DFT results

hydroxylated alpha-phase Al₂O₃ (0001) with 15.3 × 10¹⁴ bridging OH groups per cm², Ir atom (in C10H14IrO4; bonded to 3 O, and to 3 O of the surface) of the adsorbed product of the step O-H* + Ir(acac)3 → O-Ir(acac)2* + Hacac, at a coverage of 0.73/nm²; PBEsol ΔSCF on r2SCAN+rVV10 geometries (remark: not checked against measurements; the product may have lower forms; less sure for a transition metal in a compound); core-level Ir 4f7/2 binding-energy shift (relative to Ir bonded to 6 O in gaseous Ir(acac)3): -0.86 eV